Simulation summary

Crystal & System & Functional & Remark & Result \\
\hline
hydroxylated wz-ZnO(0001) (5.6 μ-OH nm⁻²) & Sn atom (in C3H10NOSn; bonded to O, C and N, and to 2 O of the surface) of the adsorbed product of the step O-SnMe(NMe2)2* + H2O → O-SnMe(NMe2)(OH)* + HNMe2 (earlier: SnMe(NMe2)3 binds at O-H and loses NMe2 as HNMe2), adsorbed at a surface density of 0.92 × 10¹⁴ per cm² & PBEsol ΔSCF on r2SCAN+rVV10 geometries & its lab check passed, but had no case like this; the slab has an unscreened polarization field; the slab's own field lowers the top's lines by roughly 0.2 eV against the substrate's; its calibration, in a metal, may not carry over; the product may have lower forms & core-level Sn 3d5/2 binding energy (from the vacuum level of the adsorbate-free surface, calibrated to one measured line) 489.32 eV \\
bare Cu(111) & Sn atom (in H2Sn; bonded to 2 H, and to 3 Cu of the surface) of reacted SnH4 (split into H2Sn (on Cu) and 2 × H (on Cu)), coverage 1.14 per nm² & RPBE ΔSCF on r2SCAN+rVV10 geometries & its lab check passed, but had no case like this; its calibration, in a metal, may not carry over; other products may be lower & core-level Sn 3d5/2 binding energy (from the Fermi level, calibrated to one measured line) 484.92 eV \\